crystal & symmetry & system & method & surface energy σ [J/m²] \\
\hline
β-GeTa$_3$ & - & (120) surface & r²SCAN & 2.45 \\
Mg4Mn5Te3O18 & P-1 & (1-20) surface & r²SCAN & 1.09 \\
Ca4CoO6 & R-3c & (11-20) surface & r²SCAN+rVV10 & 1.23 \\
MgO$_4$Se & Cmcm, no. 63 & (011) surface & r²SCAN+rVV10 & 0.74 \\
AsRhSb & P2$_1$/c, no. 14 & (11$\bar{1}$) surface & r²SCAN & 1.28 \\
Ni8ZnSi2 & Immm & (013) surface, no spin & r²SCAN & 2.22 \\
Co$_7$NiSi$_{16}$ & Fm$\bar{3}$m, no. 225 & (331) surface, spin-restricted & GGA-PBEsol & 1.93 \\
Sb$_4$Te$_3$ & R$\bar{3}$m, no. 166 & (0001) surface & r²SCAN+D4 & 0.14 \\